compound; space group; method; E_form [eV/atom]
Ra4Ir2O9; P-3m1; r²SCAN; -1.97